Within TPSSh, monoclinic AlVO₄ (P2/c, monoclinic) is found to have a calculated lowest direct bandgap of 2.432 eV.
GaAlBAs3 (P3m1) was studied in SOGGA11, where its calculated lowest direct bandgap equals 0.238 eV.
Within hybrid DFT (HSE06), LiF ((110) biaxial strain, ε = -0.8%) is found to have a calculated lowest direct bandgap of 11.56 eV. In the lab, unstrained LiF (Fm-3m) shows a band gap of 13.7 eV (single crystal, direct).
Within DD-PBE0, orthorhombic Ca₂MgSbBi (Cmc2₁, orthorhombic) is found to have a calculated lowest direct bandgap of 1.129 eV.
Within GFN1-xTB (tight binding), orthorhombic CGe₃Si₆ (Imm2, orthorhombic) (remark: doubtful: the gap is so narrow that the bands may be crossed or inverted) is found to have a calculated lowest direct bandgap of 0.129 eV.
BiNO2F6 (Cmmm) (at 1.5 GPa) was studied in HSEsol, where its calculated lowest direct bandgap equals 5.253 eV.
Within hybrid DFT (HSE06), rhombohedral Ca₂AuAs (R3m, rhombohedral) (in the Ba₂AuAs lattice) is found to have a calculated lowest direct bandgap of 1.681 eV.
Within B1WC, rhombohedral In₃Al₂AsSb₄ (R3m, rhombohedral) ((0001) biaxial strain, ε = -1%) is found to have a calculated lowest direct bandgap of 0.382 eV.
trigonal Sr₃SSe₂ (P3̄m1, trigonal) was studied in hybrid DFT (HSE06), where its calculated lowest direct bandgap equals 3.754 eV.
orthorhombic BaH₂ (Pnma, orthorhombic) was studied in hybrid DFT (HSE06), where its calculated lowest direct bandgap equals 4.360 eV.
Within hybrid DFT (HSE06), rhombohedral Ge₂SeTe (R3m, rhombohedral) ((0001) biaxial strain, ε = +3%) is found to have a calculated lowest direct bandgap of 1.376 eV.
Within r²SCAN0, CuCdInS3 (Cm) is found to have a calculated lowest direct bandgap of 1.987 eV.
Within hybrid DFT (HSE06), C54 RuAl₂ ((100) biaxial strain, ε = +1%) is found to have a calculated lowest direct bandgap of 1.705 eV, a ΔE vs. the undeformed cell of 3.525 meV per atom and a mean in-plane stress σ_∥ (positive = tensile) of 4.066 GPa.
Within hybrid DFT (HSE06), rutile MgF₂ is found to have a calculated lowest direct bandgap of 9.446 eV. In experiments on it, the optical gap is 11.8 eV (single crystal, approximate one-photon absorption edge).
tetragonal Li₄OCl₂ (I4/mmm, tetragonal) was studied in hybrid DFT (HSE06), where its calculated lowest direct bandgap equals 7.112 eV.
tetragonal SbSO (I4/mmm, tetragonal) was studied in hybrid DFT (HSE06) (remark: doubtful), where its calculated lowest direct bandgap equals 1.284 eV.
MgO (uniaxially strained by -2% along [001]) was studied in WC, where its calculated lowest direct bandgap equals 4.674 eV. In the lab, unstrained MgO (rock-salt, Fm-3m) shows a band gap of 7.8 eV (approximate).
rhombohedral CIN (R3m, rhombohedral) (under an applied pressure of 2 GPa) was studied in HSE06+D3, where its calculated lowest direct bandgap equals 5.606 eV.
Within HISS, tetragonal AcAgOSe (P4/nmm, tetragonal) ((110) biaxial strain, ε = +1%) is found to have a calculated lowest direct bandgap of 2.360 eV.
Within RS-DDH, tetragonal Cs₂KZrOH₅ (I4mm, tetragonal) is found to have a calculated lowest direct bandgap of 5.172 eV.
Within hybrid DFT (HSE06), trigonal InAl₂NP₂ (P3m1, trigonal) is found to have a calculated lowest direct bandgap of 0.839 eV.
Within DD-r²SCANH, tetragonal GaB₄P₄Sb (I4̄, tetragonal) is found to have a calculated lowest direct bandgap of 2.385 eV.
Within DFT-PBEsol, trigonal LuHfSbO₆ (P312, trigonal) is found to have a calculated lowest direct bandgap of 3.102 eV.
Within CAM-B3LYP, hexagonal F (P6₃/m, hexagonal) is found to have a calculated lowest direct bandgap of 10.33 eV.
Ga2Sc2BN5 (Imm2) was studied in hybrid DFT (HSE06), where its calculated lowest direct bandgap equals 3.102 eV.
rhombohedral MgCd₃Se₄ (R3m, rhombohedral) was studied in DD-RSH-CAM, where its calculated lowest direct bandgap equals 2.306 eV.
3R-WS2 (R3m) (+2.4% uniaxial strain along [11-20]) was studied in HSE06+D3(BJ), where its calculated lowest direct bandgap equals 2.209 eV. In the lab, unstrained WS2 (3R, R3m) shows a smallest direct gap of 2.06 eV (77 K, A exciton transition energy, exciton binding not added).
beta-Si₃N₄ (under an applied pressure of 9 GPa) was studied in DD-RSH-CAM, where its calculated lowest direct bandgap equals 7.387 eV. In experiments on Si3N4 (γ, spinel, Fd-3m) at ambient pressure, the band gap is 5.05 eV.
Within DFT (LDA), HgZrF6 (R-3) is found to have a calculated lowest direct bandgap of 4.151 eV.
Within hybrid DFT (HSE06), Mg2GeO4 (Fd-3m) (+1% biaxial strain in the (001) plane) is found to have a calculated lowest direct bandgap of 5.131 eV. Experimentally, Mg2GeO4 (spinel, Fd-3m) has an optical gap of 5.1 eV (film, spectroscopic ellipsometry).
Within hybrid DFT (HSE06), thortveitite-type Sc2Ge2O7 (C2/m) (-3% biaxial strain in the (100) plane) is found to have a calculated lowest direct bandgap of 6.277 eV.
Within HLE16, tetragonal BaGaAlS₄ (P4/nbm, tetragonal) is found to have a calculated lowest direct bandgap of 3.734 eV.